Simulation summary

We ran r2SCAN+D3(BJ)-ATM on Cs2SeS2 (Cmc21) and found that its electron effective mass m* is 0.60 m_e. When rhombohedral FeV3Nb2 (R-3m) (+3% isotropic strain within the (0001) plane) is calculated with DFT (PBEsol), the volume is 14.5 Å^3/atom. We ran WC on LiLaO2 (R-3m) and found that its minimum optical phonon frequency ω_min at the Γ point (imaginary modes negative) is 167.8 cm-1. When orthorhombic CuLi4NBrCl (Imm2) (+0.5% isotropic strain within the (010) plane) is calculated with WC, the volume is 16.5 Å^3/atom. When trigonal GaZn2Sc3 (P-3m1) (-1.6% isotropic strain within the (0001) plane) is calculated with r2SCAN+rVV10, the mean density of states in a window of roughly ±0.2 eV centred on EF is 0.665 states/eV per atom. We ran PET-OMAD-S (machine-learned potential) on trigonal Be6Te5O (P31m) and found that its shear sound speed (polycrystalline) is 2.950 km/s and its Debye temperature from elastic constants is 366.3 K. We ran hybrid DFT (HSE06) on trigonal Zr2C (P-3m1) and found that its minimum optical phonon frequency ω_min at the Γ point (imaginary modes negative) is 180.4 cm-1. We ran DFT (PBEsol) on tetragonal ZnRbP (P4/nmm) (remark: without LO-TO splitting) and found that its highest-frequency Γ mode without LO–TO splitting is 274 cm-1. We ran N12 on monoclinic CdKCs2F6 (C2/m) and found that its mean density of states in a window of roughly ±0.2 eV centred on EF is 0.972 states/eV per atom. We ran DFT (PBEsol) on tetragonal Cu2RhMg (I-4m2) (using the MgAgCu2 cell parameters) and found that its phonon contribution to the basal-plane electrical resistivity at room temperature is 12.77 μΩ cm, its phonon-limited resistivity along the c axis at room temperature is 11.01 μΩ cm, its electron-phonon coupling constant λ is 0.249 and its electron mean free path at room temperature is 9.181 nm. We ran revTPSS on tetragonal ordered In0.8Al0.2P (I-4m2) and found that its electron effective mass m* is 0.09 m_e. We ran hybrid DFT (HSE06) on CrRu2Zn (Fm-3m) (at 10 GPa) and found that its minimum optical phonon frequency ω_min at the Γ point (imaginary modes negative) is 115.3 cm-1. We ran DFT (r2SCAN) on tetragonal Au3AgCa8 (P422) and found that its crystallographic density Dx is 4.728 g/cc, its mean nearest-neighbor separation is 3.142 Å, its a is 7.314 Å, its lattice constant c is 6.692 Å and its average of the 10 shortest interatomic distances from the Au site is 3.191 Å. We ran SevenNet-0+D3(BJ) (machine-learned potential) on cubic RuZrLiSb (F-43m) and found that its minimum optical phonon frequency ω_min at the Γ point (imaginary modes negative) is 112.3 cm-1. We ran DFT (PBEsol) on tetragonal AuNiRh4 (P4/mmm) and found that its minimum optical phonon frequency ω_min at the Γ point (imaginary modes negative) is 79.01 cm-1. When rhombohedral FeBiB2O6 (R-3) is calculated with hybrid DFT (HSE06) (remark: not the ground state), the minimum optical phonon frequency ω_min at the Γ point (imaginary modes negative) is 113.8 cm-1. We ran HISS+SOC on orthorhombic ordered Ga0.5Al0.5BP2 (Amm2) (using the GaAlB2As4 cell parameters) and found that its calculated band gap Eg is 2.02 eV. When rhombohedral MoWTaN3 (R3) is calculated with hybrid DFT (HSE06), the volume is 10.2 Å^3/atom. When AuO2F6 (P-1) (at 2 GPa) is calculated with r2SCAN+D3(BJ), the magnetic moment is 0.11 Bohr magnetons per atom. When tetragonal NiCuRu2 (P4mm) is calculated with hybrid DFT (HSE06), the calculated band gap Eg is 0.00 eV. When tetragonal AlCs2H5 (P4/mmm) is calculated with DFT (PBEsol), the minimum optical phonon frequency ω_min at the Γ point (imaginary modes negative) is 54.29 cm-1, the mean clamped-ion dielectric constant is 3.426, the zero-frequency electronic refractive index (directional average) is 1.851 and the birefringence Δn (ne − no) is 0.144. When trigonal TiTaSiC3 (P3m1) is calculated with HISS, the volume is 12.4 Å^3/atom. We ran DFT (LDA) on rhombohedral AlGaNP (R3m) (at a pressure of 4 GPa) and found that its calculated band gap Eg is 0.00 eV. We ran hybrid DFT (HSE06) on cubic MnZrF6 (Fm-3m) (-1% biaxial strain in the (001) plane) and found that its max. atomic spin moment ms is 4.460 μ_B, its energy relative to the unstrained structure is 2.112 meV per atom and its direction-averaged in-plane stress σip (positive for tension) is -1.991 GPa. We ran DFT (LDA) on orthorhombic NiPt2W (Pmmm) and found that its volume is 13.8 Å^3/atom. When tetragonal Au5Sc (P4/mmm) (using the YAu5 cell parameters) is calculated with DFT (r2SCAN), the bulk resistivity × MFP, c direction is 12.78 10⁻¹⁶ Ω m². We ran hybrid DFT (HSE06) on monoclinic InAgTe2O8 (C2/m) and found that its calculated smallest direct gap is 2.030 eV. When Nb3Ta4Mo (P4/mmm) is calculated with r2SCAN+SOC, the heat of formation is -0.05 eV atom⁻¹. We ran r2SCAN+D3(BJ) on montroydite (HgO) (Pnma) (+2.25% shear deformation between [100] and [001]) (remark: doubtful: two programs disagree under rVV10) and found that its calculated smallest direct gap is 1.969 eV. We ran hybrid DFT (HSE06) on tetragonal Hf5BN4 (I4/m) (at a pressure of 3 GPa) and found that its volume is 11.9 Å^3/atom. When InAl4Sb5 (I-4) is calculated with DFT (PBEsol), the orientationally averaged effective hole mass (harmonic average) is 0.147 m_e, the isotropic shear modulus μ (Hill approximation) is 26.99 GPa, the VRH Young's modulus is 68.92 GPa, the elastic modulus C11 is 82.01 GPa and the elastic modulus C12 is 33.20 GPa. We ran hybrid DFT (HSE06) on monoclinic ordered La3As1.5P0.5 (Cm) (uniaxially strained by +0.5% along [100]) and found that its calculated band gap Eg is 0.00 eV.